tetragonal lead(II) titanate (space group P4mm, No. 99), tungsten interstitial defect
functional: r2SCAN with HSE06 band edges
remark: a lower state may be missing; an unsure finite-size correction; the guest may have taken a host atom's site; such peaks were too low in GaN
emission peak energy for radiative hole capture in charge state +5: 0.85 eV

diamond (carbon), substitutional oxygen
functional: r2SCAN with HSE06 band edges
remark: a lower state may be missing; such peaks were too low in GaN
PL peak position for radiative electron capture by the +1 charge state: 2.02 eV

anatase (titanium(IV) oxide), substitutional bismuth impurity at the titanium site
functional: r2SCAN with HSE06 band edges
remark: such peaks were too low in GaN; this method missed its lab check on levels
emission peak energy for radiative hole capture in charge state -1: 1.56 eV

3C-carborundum (space group F-43m, No. 216), substitutional tungsten impurity at the silicon site
functional: r2SCAN with HSE06 band edges
remark: such peaks were too low in GaN
emission peak energy for radiative hole capture in charge state +1: 1.02 eV

2H-MoSe2 (space group P63/mmc), Ga on Mo's site
functional: r2SCAN+rVV10 with HSE06 band edges
remark: such peaks were too low in GaN; this method missed its lab check on levels
PL peak position for radiative electron capture by the 0 charge state: 0.77 eV

α-TeO2 (space group P41212), Si on Te's site
functional: r2SCAN with HSE06 band edges
remark: such peaks were too low in GaN
emission peak energy for radiative hole capture in charge state -2: 2.00 eV

lead zirconate titanate 50/50 (Pb2ZrTiO6) (space group R3m, No. 160), arsenic interstitial defect
functional: r2SCAN with HSE06 band edges
remark: a lower state may be missing; an unsure finite-size correction; such peaks were too low in GaN
emission peak energy for radiative hole capture in charge state +4: 1.17 eV

3R-moly disulfide, substitutional titanium impurity at the molybdenum site
functional: r2SCAN+rVV10 with HSE06 band edges
remark: such peaks were too low in GaN; this method missed its lab check on levels
emission peak energy for radiative hole capture in charge state -2: 0.74 eV

B-diniobium pentoxide, substitutional silicon impurity at the niobium site
functional: r2SCAN with HSE06 band edges
remark: such peaks were too low in GaN; this method missed its lab check on levels
PL peak position for radiative electron capture by the 0 charge state: 1.96 eV

alpha-aluminium trifluoride, silicon interstitial defect
functional: r2SCAN with HSE06 band edges
remark: a lower state may be missing; such peaks were too low in GaN
emission peak energy for radiative hole capture in charge state 0: 4.23 eV

corundum-type gallium sesquioxide, substitutional lead impurity at the gallium site
functional: r2SCAN with HSE06 band edges
remark: a charge may not be stable; such peaks were too low in GaN; this method missed its lab check on levels
emission peak energy for radiative hole capture in charge state 0: 2.41 eV

α-Al2O3 (space group R-3c), N on O's site
functional: r2SCAN with HSE06 band edges
remark: such peaks were too low in GaN; this method missed its lab check on levels
PL peak position for radiative electron capture by the 0 charge state: 3.59 eV